B5P3AsSb in R3m, No. 160 by MACE-MPA-0 (machine-learned potential) -> lowest zone-center optical phonon frequency (negative if imaginary) 75.78 cm⁻¹
Ge4RuP4 in P1, No. 1 by DFT (PBEsol) -> lowest zone-center optical phonon frequency (negative if imaginary) 128.7 cm⁻¹
CsRbZnTe in F-43m, No. 216 by PBEsol+D3(BJ) -> formation energy per atom -0.5 eV per atom
Ba5SrSSe3Te2 in Cm by vdW-DF-C09 -> direction-averaged hole mass m_h (harmonic mean) 0.454 mₑ
ScSbSe in I4/mmm by DFT (PBEsol) -> second-order elastic constant C44 26.43 GPa, Poisson's ratio from the Hill-averaged bulk and shear moduli 0.292, longitudinal wave velocity of the polycrystalline aggregate 4.563 km s⁻¹, aggregate shear-wave velocity V_S 2.471 km s⁻¹, Θ_D (elastic) 291.3 K
Sr4ZnAl in P4/mmm, on the lattice of Ca4ZnAl by DFT (PBEsol) -> directionally averaged bare plasma frequency 2.972 eV, ω_p (basal plane) 3.420 eV, c-axis Drude plasma frequency 1.762 eV, direction-averaged ρλ 25.72 10⁻¹⁶ Ω m², in-plane ρλ product 19.50 10⁻¹⁶ Ω m², ρλ figure of merit for c-axis transport 71.09 10⁻¹⁶ Ω m²
VWRhPd in Pmmm, No. 47 by MACE-MPA-0 (machine-learned potential) -> isotropic shear modulus μ (Hill approximation) 105.4 GPa, Hill-averaged Young's modulus 274.8 GPa, Poisson's ratio from the Hill-averaged bulk and shear moduli 0.304, longitudinal wave velocity of the polycrystalline aggregate 5.428 km s⁻¹, aggregate shear-wave velocity V_S 2.882 km s⁻¹, Θ_D (elastic) 393.0 K
RbBrF2 in P6_3/mmc, No. 194, (0001) plane strained biaxially by +2% by hybrid DFT (HSE06) -> volume per atom 29 Å3/atom
alpha-Sn in Fd-3m by HSE03 -> theoretical band gap 0.0 eV; vs experiment: band gap = 0.0 eV (α (gray tin), zero-gap)
double perovskite LiBa2O6I by SevenNet-l3i5 (machine-learned potential) -> volume per atom 14 Å3/atom
ZrSi2C3 in Imm2, on the lattice of TiSi2C3 by SCAN+rVV10 -> theoretical lowest direct band-gap energy E_dir 0.453 eV
Pb3Si in Pmma, No. 51 by BLYP -> lowest zone-center optical phonon frequency (negative if imaginary) 15.30 cm⁻¹